Simulation summary

Within DFT (r2SCAN), orthorhombic BaHgSe$_{2}$ (No. 26) is found to have an E$_{form}$ of -1.35 eV atom⁻¹. Within DFT (r2SCAN), hexagonal LaNi$_{3}$Cu$_{2}$ (No. 191) is found to have an incompressibility of 136 GPa. W4NiSi3 (I4/mcm) was studied in DFT (r2SCAN), where its E$_{form}$ equals -0.21 eV atom⁻¹. Within DFT (r2SCAN), tetragonal NpCoC$_{2}$ (No. 129) is found to have a cell volume per atom of 11.4 A^3/atom. orthorhombic SrAlSbTe$_{4}$ (No. 62) was studied in DFT (r2SCAN), where its density ρ equals 4.51 g/cm³, its energy above the convex hull of competing phases equals 66 meV atom⁻¹ and its cohesive energy equals 3.21 eV atom⁻¹. triclinic InAlSi$_{2}$O$_{6}$ (No. 2) was studied in DFT (r2SCAN), where its cell volume per atom equals 15.8 A^3/atom. tetragonal Ti$_{2}$Ni$_{2}$In (No. 127) was studied in DFT-PBE, where its cell volume per atom equals 15.1 A^3/atom. monoclinic YRuO$_{4}$ (No. 13) was studied in DFT (r2SCAN), where its net magnetic moment μ equals 0.00 Bohr magnetons per atom.